{"formula": "GaAlLi₂Te₄", "sg": "#82", "xc": "r2SCAN+D3(BJ)", "remark": "doubtful: it includes the strain energy of another functional's geometry", "energy of mixing from LiGaTe2 and LiAlTe2 in the I-42d structure [meV/atom]": 0.696}